Simulation summary

## outward diffusion of N at the stepped Ru(10-15) surface, 1.0 N atoms/nm², from its most stable site 2.15 to 4.3 Å deep to that up to 2.15 Å deep
BEEF-vdW + harmonic transition-state theory on rescaled rev-vdW-DF2 geometries and vibrations results
remark: the same calculation in rev-vdW-DF2 missed its lab check
log₁₀(k/s⁻¹) at 200 °C: 2.0
log₁₀(k/s⁻¹) at 300 °C: 3.9
log₁₀(k/s⁻¹) at 400 °C: 5.2